Calculated properties

MS2 predicts that rhombohedral Pb<sub>4</sub>GeSeTe<sub>4</sub> (R3m) (remark: doubtful: it includes the strain energy of another functional's geometry) has a formation energy per atom of -0.32 eV atom⁻¹.
PBE+D3(BJ) predicts that SrAl2Si2 (P-3m1) (remark: doubtful: it includes the strain energy of another functional's geometry) has a formation energy per atom of -0.30 eV atom⁻¹.
r2SCAN gives Ba3Si6N2O12 (P-3) a formation energy per atom of -2.97 eV atom⁻¹.
PBEsol predicts that tetragonal Si<sub>2</sub>CGe (P-4m2) has a formation energy per atom of 0.26 eV atom⁻¹.
PET-OMat-S (machine-learned potential) gives hexagonal WZrSi (P-62m) a formation energy per atom of -0.56 eV atom⁻¹.
r²SCAN+rVV10 predicts that V2TaNbO8 (Pm) (remark: doubtful: it includes the strain energy of another functional's geometry) has a formation energy per atom of -2.90 eV atom⁻¹.
revPBE gives InSc2AlO6 (R3) (remark: doubtful: it includes the strain energy of another functional's geometry) a formation energy per atom of -2.67 eV atom⁻¹.
PBEsol gives Zr3CN2 (Immm) a formation energy per atom of -1.67 eV atom⁻¹.
PBE gives hexagonal MoP (P-6m2) (remark: doubtful: it includes the strain energy of another functional's geometry) a formation energy per atom of -0.67 eV atom⁻¹.
PBE gives triclinic Cr<sub>2</sub>WMoSi<sub>8</sub> (P-1) (remark: doubtful: it includes the strain energy of another functional's geometry) a formation energy per atom of -0.35 eV atom⁻¹.
PBEsol predicts that orthorhombic WTaN<sub>2</sub> (Imm2) has a formation energy per atom of -0.85 eV atom⁻¹.
Experimentally, Zn2SiO4 (R-3) has a formation enthalpy of -2.4233 eV/atom (298 K). PBEsol gives orthorhombic Zn<sub>2</sub>SiO<sub>4</sub> (Pbam) a formation energy per atom of -1.96 eV atom⁻¹.
Experiment gives CaB6 (Pm-3m) a formation enthalpy of -28.6 kcal/mol (298 K). PBEsol predicts that CaB6 (Pm-3m) (remark: doubtful: it includes the strain energy of another functional's geometry) has a formation energy per atom of -0.39 eV atom⁻¹.
PBE gives Pt3Pd2Ni3Si4 (Pm) a formation energy per atom of -0.60 eV atom⁻¹.
LDA gives monoclinic ordered W<sub>0.5</sub>Mo<sub>0.5</sub>Te<sub>2</sub> (C2/m) (remark: doubtful: it includes the strain energy of another functional's geometry) a formation energy per atom of -0.18 eV atom⁻¹.
MACE-MPA-0 (machine-learned potential) gives Fe2CoNi (I-4m2) a formation energy per atom of 0.02 eV atom⁻¹.
optB88-vdW predicts that RuB2 (Pmmn) (remark: doubtful: it includes the strain energy of another functional's geometry) has a formation energy per atom of -0.24 eV atom⁻¹.
r²SCAN+D3(BJ) predicts that trigonal Sn<sub>2</sub>CuAu (P3m1) (remark: doubtful: it includes the strain energy of another functional's geometry) has a formation energy per atom of -0.08 eV atom⁻¹.
PBE predicts that monoclinic Al<sub>2</sub>Ga<sub>2</sub>AsSb<sub>3</sub> (Pm) (remark: doubtful: it includes the strain energy of another functional's geometry) has a formation energy per atom of -0.21 eV atom⁻¹.
PBE predicts that monoclinic ZnMg<sub>7</sub>S<sub>6</sub>SeTe (Cm) has a formation energy per atom of -1.25 eV atom⁻¹.
MACE-MPA-0 (machine-learned potential) gives monoclinic AlGaO<sub>3</sub> (Cm) a formation energy per atom of -2.57 eV atom⁻¹.
PBEsol gives orthorhombic ordered Sn<sub>0.5</sub>Ge<sub>0.5</sub>O<sub>2</sub> (Cmmm) a formation energy per atom of -1.72 eV atom⁻¹.
PET-OMat-S (machine-learned potential) gives Ti2TaNi3Ge3 (Amm2) a formation energy per atom of -0.54 eV atom⁻¹.
r²SCAN+SOC gives rhombohedral InBP<sub>2</sub> (R3m) (remark: doubtful: it includes the strain energy of another functional's geometry) a formation energy per atom of 0.07 eV atom⁻¹.
Measurements on PdTe2 (P-3m1) find a formation enthalpy of -0.2617 eV/atom (298.15 K, solution calorimetry). r2SCAN predicts that cubic PdTe<sub>2</sub> (Pa-3) has a formation energy per atom of -0.29 eV atom⁻¹.
SevenNet-l3i5 (machine-learned potential) gives rhombohedral TaAgO<sub>3</sub> (R-3c) a formation energy per atom of -1.99 eV atom⁻¹.
PBE gives monoclinic HgZn<sub>3</sub>Cd<sub>4</sub>Se<sub>8</sub> (Cm) a formation energy per atom of -0.59 eV atom⁻¹.
PET-OMAD-S+D3(BJ) (machine-learned potential) gives monoclinic ordered SnS<sub>1.5</sub>Se<sub>0.5</sub> (Pm) a formation energy per atom of -0.53 eV atom⁻¹.
PBE gives rhombohedral AlGaSe<sub>3</sub> (R3c) a formation energy per atom of -0.59 eV atom⁻¹.
LDA predicts that Sn5S4Se6 (P-3m1) (remark: doubtful: it includes the strain energy of another functional's geometry) has a formation energy per atom of -0.37 eV atom⁻¹.
PBE gives Zn5S4Se (R3m) a formation energy per atom of -0.78 eV atom⁻¹.
WC predicts that monoclinic TiZrHf<sub>4</sub>N<sub>6</sub> (C2/m) has a formation energy per atom of -2.14 eV atom⁻¹.